| Compound | Symmetry | Method | Calculated band gap [eV] |
|---|---|---|---|
| zirconium(IV) fluoride | Cmcm, #63 | r2SCAN+rVV10 | 5.7 |
| YMn₂Co intermetallic | P2/c, #13 | r²SCAN | 0.0 |
| magnesium mercury cobalt telluride MgHg₂CoTe₄ | I4̄2m, #121 | HSE | 1.6 |
| LaV3O6 | C2/m | r2SCAN+U | 0.7 |
| ordered BeTe₀.₅Se₀.₅ | Pmn2₁, #31 | r2SCAN+rVV10 | 2.1 |
| FeNiPbSbTi₂ | R3m, #160 | GGA-PBEsol | 0.0 |
| Sr2La2O5 | Cmce | HSE | 5.0 |
| cobalt platinum silicide CoPtSi | Pnma, #62 | r²SCAN | 0.0 |
| Pa₂TcGa intermetallic | Fm3̄m, #225 | HSE | 0.0 |
| CaGeTe2 | Pm | HSE | 1.3 |
| rubidium titanium cadmium arsenide RbTiCdAs₂ | Cmmm, #65 | r²SCAN | 0.1 |
| Ge₂InSb | I4̄2d, #122 | HSE | 0.0 |
| CoGa₂Al₆ intermetallic | P6̄2m, #189 | r²SCAN | 0.0 |
| YReNSeF2 | P-1 | r2SCAN+rVV10 | 1.4 |
| barium gadolinium oxide Ba₃Gd₄O₉ | R32, #155 | HSE | 4.6 |
| Li₂Mo₉O₂₄Sn₂Y₂ | R3m, #160 | HSE | 2.0 |